Calculations on F₆TeZn (space group #148) with r²SCAN yield a principal EFG component Vzz at the F site of 12.1 ×10²¹ V/m² and a (Vxx − Vyy)/Vzz at the F site of 0.22.
With r2SCAN+rVV10, we obtain for C₁₃H₈Cu₂N₃O₄ (space group #9) a splitting between the top valence band and the next same-spin band of 0.00 eV.
With r2SCAN+rVV10, we obtain for AsSb₂Y₃ (space group #139) (remark: metallic, and in good metals electrons carry most of the heat) a bulk/shear modulus ratio of 1.55, a longitudinal sound velocity of 4.73 km/s, a shear wave velocity of 2.79 km/s, a Debye-averaged speed of sound of 3.09 km/s, a ΘD of 303 K and a lower limit of lattice thermal conductivity of 0.62 W/(m·K).
Calculations on Cs₂La₂S₃Te (space group #156) with r2SCAN+rVV10 shifted to the HSE06 gap yield a static refractive index n(0) of 2.25, an ion-clamped dielectric constant of 5.07, an index of refraction at 589 nm of 2.42, a long-wavelength refractive-index anisotropy of 0.081, a birefringence value (Δn) at λ = 589 nm of 0.141 and a photon energy at which the direct absorption coefficient reaches 1 μm⁻¹ of 2.65 eV.
Calculations on YCu2O4 (space group I41/a) with r2SCAN shifted to the HSE06 gap yield a static refractive index n(0) of 2.59, an ion-clamped dielectric constant of 6.71, an index of refraction at 589 nm of 3.55, a long-wavelength refractive-index anisotropy of 0.601, a birefringence value (Δn) at λ = 589 nm of 0.885 and a photon energy at which the direct absorption coefficient reaches 1 μm⁻¹ of 1.90 eV.
With r²SCAN, we obtain for YFe12B6 (space group R-3m) a plasma energy ħω_p of 3.17 eV, an rms electron group velocity at EF of 2.61 ×10⁵ m/s, a product of resistivity and mean free path of 15.6 ×10⁻¹⁶ Ω m², a ħω_p,min of 3.09 eV, a maximum plasma frequency of 3.20 eV and a resistivity–mean free path product along the best axis of 14.1 ×10⁻¹⁶ Ω m².
Calculations on CuSbYb (space group #194) with HSE06 yield a calculated band gap in the presence of spin-orbit coupling of 0.00 eV.
With r²SCAN, we obtain for Au8In2Bi (space group P-1) an occupation n_6s per Bi atom of 1.9, a normalized first moment of the occupied Bi 6s projected density of states about EF of -10.86 eV, an occupation n_6p per Bi atom of 3.3 and a normalized first moment of the occupied Bi 6p projected density of states about EF of -3.51 eV.
Calculations on Sr2IrN (space group I-42d) with r2SCAN+rVV10 yield a product of resistivity and electron mean free path along the least favourable axis of 76.5 ×10⁻¹⁶ Ω m².
Calculations on Ni₂RhTa (space group #38) with r²SCAN yield a mean Ta Bader volume of 12.5 Å³, a mean Ni Bader volume of 11.8 Å³ and a mean Rh Bader volume of 15.4 Å³.
Calculations on O₆Pd₂Ru (space group #136) with r²SCAN yield a density of 7.08 g/cm³.
With r2SCAN with spin–orbit coupling, we obtain for C₁₄H₁₉N (space group #2) a SOC-induced valence-band spin splitting of 0.00 meV, a linear spin-splitting coefficient for holes of 0.00 eV Å, a conduction band spin-splitting energy of 0.00 meV and a spin-splitting coefficient α for conduction electrons of 0.00 eV Å.
Calculations on CaGe (space group #63) with r²SCAN yield a volume-normalized absorption cross section of a small nanosphere in water (400–700 nm) of 10 μm²/μm³ and a volume-normalized absorption cross section of a small nanosphere in water (700–1350 nm) of 6.2 μm²/μm³.
Calculations on ZnFe2F6 (space group P21/c) with r2SCAN+U yield a conduction-band density-of-states effective mass of 0.53 m_0, a 300 K effective density of conduction-band states NC of 9.8e+18 cm^-3, an energy offset of the next same-spin conduction band of 0.80 eV, a mdh* of 36 m_0, a 300 K effective density of valence-band states NV of 5.5e+21 cm^-3 and a splitting between the top valence band and the next same-spin band of 0.00 eV.
With r²SCAN, we obtain for AuZn₄Zr₅ (space group #123) a ħω_p (intraband, unscreened) of 2.53 eV, a lowest principal unscreened plasma frequency of 1.64 eV, a lowest-energy plasmon of 14.49 eV, a solar-weighted absorptance of an optically thick sample of 44 %, a visible light transmittance of a 10 nm film of 21 % and a hyperbolic bandwidth of 0.00 eV.
Calculations on BaPtCm2O5 (space group P4/mbm) with HSE06 yield a calculated band-gap energy of 3.93 eV.
Calculations on AuCdRbSe₂ (space group #67) with r2SCAN+rVV10 yield an electron mass parallel to the b-axis of 0.21 m_0, an effective mass of electrons along the crystallographic a axis of 0.40 m_0 and an electron effective mass along c of 1.2 m_0.
With r²SCAN, we obtain for Sc6C2OS3 (space group C2/m) a V/N of 14.8 A^3/atom.
Calculations on Pt₇Ti₃ (space group #12) with r²SCAN yield a shortest Ti–Pt bond length of 2.67 Å and a dNN(Pt–Pt) of 2.74 Å.
With r²SCAN, we obtain for CoGa₆Ir₅ (space group #65) a plasma energy ħω_p of 4.51 eV, an rms electron group velocity at EF of 6.59 ×10⁵ m/s, a product of resistivity and mean free path of 18.2 ×10⁻¹⁶ Ω m², a ħω_p,min of 4.31 eV, a maximum plasma frequency of 4.86 eV and a resistivity–mean free path product along the best axis of 15.4 ×10⁻¹⁶ Ω m².
With r²SCAN, we obtain for Au₂PPd₈ (space group #71) a product of resistivity and electron mean free path along the least favourable axis of 20.7 ×10⁻¹⁶ Ω m².
With r2SCAN+rVV10, we obtain for NiSeS (space group P3m1) a volume-normalized absorption cross section of a small nanosphere in water (400–700 nm) of 18 μm²/μm³ and a volume-normalized absorption cross section of a small nanosphere in water (700–1350 nm) of 4.7 μm²/μm³.
With r²SCAN, we obtain for Sr2AuIn8 (space group P4/mmm) a V/N of 26.8 A^3/atom.
With r²SCAN, we obtain for Ag₂Ba₂Sn (space group #15) a stiffness matrix element C44 of 21.1 GPa, a stiffness matrix element C55 of 19.7 GPa, a stiffness matrix element C66 of 13.0 GPa, a stiffness matrix element C15 of -1.4 GPa, a stiffness matrix element C25 of 3.7 GPa and a stiffness matrix element C35 of -1.0 GPa.